Calculated properties

We ran HSE on Mg on Zn's site next to a vacancy of In in InGaZnO4 (P2/m) (with its cations ordered, on the In site with 6 O neighbours at a mean 2.19 Å, net spin 1 μB at charge -2 and 0 μB at charge -3) (remark: the same atoms are lower as another defect; the pair isn't bound at some charges) and found that its (3-/2-) triple acceptor level above the valence band is 1.54 eV and its (3-/2-) triple acceptor level below the conduction band is 1.48 eV.
We ran HSE on Bi on Ga's site in zinc-blende GaAs (F-43m) (net spin 0 μB at charge +2 and 1 μB at charge +1) and found that its (+/2+) double donor level above the valence band is 0.33 eV and its (+/2+) double donor level below the conduction band is 1.02 eV.
We ran r²SCAN+rVV10 with HSE06 band edges + a hydrogenic model with r²SCAN's band mass on a Li interstitial defect in galena (lead sulphide) (#225) (remark: a lower state may be missing; spin-orbit coupling matters here, and is left out; this method missed its lab check) and found that its (0/+) donor level above the valence band is 0.80 eV and its donor ionization energy (0/+) is 0.00 eV.
We ran HSE on C on O's site next to interstitial Li in α-quartz SiO2 (P3221) (net spin 2 μB at charge +1 and 1 μB at charge 0, in a metastable form at charge +1) (remark: the pair isn't bound at some charges) and found that its (0/+) donor level above the valence band is 1.73 eV and its donor ionization energy (0/+) is 6.09 eV.
We ran HSE on B on Si's site next to C on Si's site in 3C-SiC (F-43m) (in its lowest form at each charge) (remark: the pair may not be bound; not checked against measurements) and found that its acceptor ionization energy (-/0) is 0.91 eV, its pressure derivative of the (0/-1) level position above the valence-band maximum is -15 meV/GPa and its ∂(E_CBM − ε(0/-1))/∂P is 13 meV/GPa.
When a Tc dopant on a Mg site in rock salt magnesia (net spin 1 μB at charge 0 and 0 μB at charge -1) is calculated with HISS (remark: this method missed its lab check), the acceptor ionization energy (-/0) is 5.97 eV and the (-/0) acceptor level below the conduction band is 1.84 eV.
When an Au substitutional paired with a Te substitutional in c-elemental silicon (in its lowest form at each charge) is calculated with DD-r²SCAN, the acceptor ionization energy (-/0) is 0.92 eV, the pressure derivative of the (0/-1) level position above the valence-band maximum is -2 meV/GPa and the ∂(E_CBM − ε(0/-1))/∂P is -15 meV/GPa.
We ran DD-r²SCAN on an Y dopant on a Zr site paired with an Y dopant on a Zr site in zirconium orthosilicate (#141) (in its lowest form at each charge) (remark: the spin is unsure; not checked against measurements) and found that its acceptor ionization energy (-/0) is 1.20 eV, its pressure derivative of the (0/-1) level position above the valence-band maximum is -3 meV/GPa and its ∂(E_CBM − ε(0/-1))/∂P is 30 meV/GPa.
We ran DD-r²SCAN on interstitial W in monoclinic HfO2 (P21/c) (in its lowest form at each charge) (remark: not checked against measurements) and found that its (+/2+) double donor level above the valence band is 4.31 eV, its pressure derivative of the (+2/+1) level position above the valence-band maximum is 29 meV/GPa and its ∂(E_CBM − ε(+2/+1))/∂P is -21 meV/GPa.
We ran HSE on a Rh dopant on an Al site in YAl₃N₄ (#8) (an ordered alloy, on the 2a site with 4 N neighbours at a mean 1.95 Å) (remark: less sure for a partly filled d or f shell; the host's gap may be too narrow) and found that its (+/2+) double donor level above the valence band is 0.80 eV, its (+/2+) double donor level below the conduction band is 2.93 eV, its (0/+) donor level above the valence band is 1.28 eV, its donor ionization energy (0/+) is 2.45 eV, its acceptor ionization energy (-/0) is 2.14 eV and its (-/0) acceptor level below the conduction band is 1.59 eV.
We ran DD-r²SCAN on a Ge dopant on a Si site paired with a P dopant on a Si site in beta-trisilicon tetranitride (net spin 1 μB at charge -2 and 0 μB at charge -3) (remark: it has rearranged away from the named sites; one charge is never the lowest (negative U); the pair isn't bound at some charges) and found that its (3-/2-) triple acceptor level above the valence band is 5.29 eV and its (3-/2-) triple acceptor level below the conduction band is 1.66 eV.
When Mo on Ti's site in tetragonal SrTiO3 (I4/mcm) (net spin 0 μB at charge +2 and 1 μB at charge +1) is calculated with HISS (remark: depends on the cell's size; may include a distortion of the host itself; this method missed its lab check), the (+/2+) double donor level above the valence band is 2.71 eV and the (+/2+) double donor level below the conduction band is 1.35 eV.
When a Ca dopant on a Zr site paired with a N dopant on an O site in monoclinic zirconium oxide (#14) (in its lowest form at each charge) is calculated with DD-r²SCAN (remark: not checked against measurements), the (+/2+) double donor level above the valence band is 2.05 eV, the pressure derivative of the (+2/+1) level position above the valence-band maximum is -22 meV/GPa and the ∂(E_CBM − ε(+2/+1))/∂P is 24 meV/GPa.
We ran DD-RSH-CAM on an Al interstitial defect in tellurantimony (antimony tritelluride) (remark: an unsure finite-size correction; a lower state may be missing; spin-orbit coupling matters here, and is left out; a charge may not be stable; this method missed its lab check) and found that its (+/3+) transition level above the valence band is 0.00 eV and its (+/3+) transition level below the conduction band is 0.28 eV.
When Bi on Ta's site in ferroelectric LiTaO3 (R3c) is calculated with G0W0 from r²SCAN + r²SCAN relaxation energies (remark: spin-orbit coupling matters here, and is left out; the host's gap is unsure; not converged with the cell's size; not checked against measurements), the (2-/0) transition level above the valence band is 2.97 eV.
When an In self-interstitial in zinc blende indium(III) phosphide (in its lowest form at each charge) is calculated with r²SCAN, the (+/2+) double donor level above the valence band is 0.59 eV, the pressure derivative of the (+2/+1) level position above the valence-band maximum is -1 meV/GPa and the ∂(E_CBM − ε(+2/+1))/∂P is 86 meV/GPa.
When interstitial Rh in amorphous MgAl₂O₄ (mean over cells' lowest sites) is calculated with r²SCAN+rVV10 on r²SCAN geometries (remark: not checked against measurements; a learned potential made the glass), the (2+/3+) triple donor level above the valence band is 0.76 eV, the (+/2+) double donor level above the valence band is 1.48 eV, the (0/+) donor level above the valence band is 2.51 eV and the acceptor ionization energy (-/0) is 2.79 eV.
We ran HSE on a Mn interstitial defect in A-lanthanum(III) oxide (remark: a lower state may be missing; less sure for a partly filled d or f shell; r2SCAN misplaces the host's 4f levels; the host's gap may be too narrow; this method missed its lab check) and found that its (3+/4+) transition level above the valence band is 1.08 eV, its (3+/4+) transition level below the conduction band is 4.15 eV, its (2+/3+) triple donor level above the valence band is 1.90 eV, its (2+/3+) triple donor level below the conduction band is 3.34 eV, its (+/2+) double donor level above the valence band is 4.08 eV and its (+/2+) double donor level below the conduction band is 1.16 eV.
We ran DD-PBE0 on r²SCAN geometries on interstitial W in amorphous HfAl₂O₅ (mean over cells' lowest sites) (remark: not checked against measurements; a learned potential made the glass) and found that its (4+/5+) transition level above the valence band is 3.04 eV, its (3+/4+) transition level above the valence band is 4.06 eV, its (2+/3+) triple donor level above the valence band is 4.47 eV and its (0/2+) transition level above the valence band is 4.76 eV.
When a Ge dopant on a Ga site paired with a N self-interstitial in hexagonal gallium(III) nitride (in its lowest form at each charge) is calculated with r²SCAN (remark: not checked against measurements), the (0/+) donor level above the valence band is 1.27 eV, the pressure derivative of the (+1/0) level position above the valence-band maximum is -3 meV/GPa and the ∂(E_CBM − ε(+1/0))/∂P is 39 meV/GPa.
When a C dopant on an O site paired with an O-site vacancy in beta-gallia (on the O site with 4 Ga neighbours at a mean 2.01 Å and the O site with 3 Ga neighbours at a mean 1.87 Å, net spin 1 μB at charge +3 and 0 μB at charge +2) is calculated with HISS (remark: one charge is never the lowest (negative U); the pair isn't bound at some charges; this method missed its lab check), the (2+/3+) triple donor level above the valence band is 1.78 eV and the (2+/3+) triple donor level below the conduction band is 3.61 eV.
When interstitial Ni in amorphous Al₂SiO₅ (mean over cells' lowest sites) is calculated with DD-PBE0 on r²SCAN geometries (remark: not checked against measurements; a learned potential made the glass; an electronic state is unsure), the (2+/3+) triple donor level above the valence band is 0.12 eV.
When a Cd dopant on a Ce site in ceria (cerium(IV) oxide) is calculated with DD-RSH-CAM (remark: r2SCAN misplaces the host's 4f levels), the (0/+) donor level above the valence band is 1.65 eV, the donor ionization energy (0/+) is 3.49 eV, the (2-/0) transition level above the valence band is 1.86 eV and the (2-/0) transition level below the conduction band is 3.28 eV.
We ran HSE on an Al dopant on an Y site in C-type yttrium(III) oxide (on the Y site with 6 O neighbours at a mean 2.28 Å, net spin 2 μB at charge +2 and 1 μB at charge +1) and found that its (+/2+) double donor level above the valence band is 0.63 eV and its (+/2+) double donor level below the conduction band is 5.03 eV.
When Au on Ga's site in GaAl7N8 (Cm) (an ordered alloy) is calculated with r²SCAN with HSE06 band edges (remark: spin-orbit coupling matters here, and is left out; less sure for a partly filled d or f shell; a charge may not be stable; the host's gap may be too narrow), the (+/2+) double donor level above the valence band is 0.22 eV and the (+/2+) double donor level below the conduction band is 5.01 eV.
When a Ni dopant on an Y site in trigonal yttrium oxide fluoride is calculated with G0W0 from r²SCAN + r²SCAN relaxation energies (remark: less sure for a partly filled d or f shell; an unsure finite-size correction; the carriers may be the host's own; a charge may not be stable; the host's gap may be too narrow; not converged with the cell's size; not checked against measurements), the (3-/2-) triple acceptor level above the valence band is 7.01 eV.
When a single Ir impurity in hydrogenated a-SiC with 42% H (mean over cells' lowest sites) is calculated with r²SCAN (remark: not checked against measurements; the glass is a bond-switching model; charge or spin leaves the guest in some cells), the (0/+) donor level above the valence band is 0.62 eV and the acceptor ionization energy (-/0) is 1.40 eV.
We ran dielectric-dependent range-separated hybrid r²SCAN on La_Mo defect in a free-standing 2H-MoSe₂ monolayer (remark: a charge is only barely stable; such values missed their lab check) and found that its (0/+) donor level above the valence band is 0.14 eV, its donor ionization energy (0/+) is 2.30 eV and its CTL (+1/0) w.r.t. vacuum is -5.85 eV.
When a Mg dopant on an Al site paired with a Mg dopant on an Al site in θ-aluminium oxide (in its lowest form at each charge) is calculated with DD-r²SCAN (remark: its two charges lie on unlike sites or axes; not checked against measurements), the (0/+) donor level above the valence band is 1.45 eV, the pressure derivative of the (+1/0) level position above the valence-band maximum is -7 meV/GPa and the ∂(E_CBM − ε(+1/0))/∂P is 52 meV/GPa.
We ran DD-r²SCAN on a Te dopant on a P site paired with a P-site vacancy in 3C-gallium(III) phosphide (in its lowest form at each charge) (remark: not checked against measurements) and found that its (0/2+) transition level above the valence band is 0.81 eV, its pressure derivative of the (+2/0) level position above the valence-band maximum is -50 meV/GPa and its ∂(E_CBM − ε(+2/0))/∂P is 33 meV/GPa.
We ran r²SCAN+rVV10 with spin–orbit coupling on an Ta-for-Hf substitution with an adjacent S vacancy in isolated monolayer 1T-HfS₂ (remark: such values missed their lab check) and found that its (+/2+) double donor level above the valence band is 0.80 eV, its (+/2+) double donor level below the conduction band is 0.76 eV, its CTL (+2/+1) w.r.t. vacuum is -5.84 eV, its (0/+) donor level above the valence band is 1.25 eV, its donor ionization energy (0/+) is 0.31 eV and its CTL (+1/0) w.r.t. vacuum is -5.39 eV.
We ran HSE on a Ru interstitial defect in Ge₄SeS₃ (#2) (an ordered alloy) (remark: a lower state may be missing; less sure for a partly filled d or f shell; a charge may not be stable; this method missed its lab check) and found that its (2-/-) double acceptor level above the valence band is 1.03 eV and its (2-/-) double acceptor level below the conduction band is 0.61 eV.